{"compound": "F-decorated N dangling bond with two Si neighbours near the interface of Si3N4 on the polar surfaces of GaN", "system": "2.5 Å into the amorphous Si3N4 from interface 2, the N face, (000-1), of GaN against Si3N4", "method": "TASK", "remark": "one site in one model; one charge is only metastable; the glass itself may hold the carrier; a lower structure may be missing; the passivant doesn't stay bonded at the defect; the defect moves or rebonds away from this site; the same calculation in HSE06 missed its lab check", "transition level above valence band of GaN (+2/+1) [eV]": 0.35}
{"compound": "Ge on Ga's site with added H near the interface of Al2O3 on GaN(0001)", "system": "3.5 Å into the GaN from interface 1, the Ga face, (0001), of GaN against Al2O3", "method": "HISS", "remark": "one site in one model; a metastable level in HSE06; the same calculation in HSE06 missed its lab check", "transition level above valence band of GaN (+1/0) [eV]": 2.11}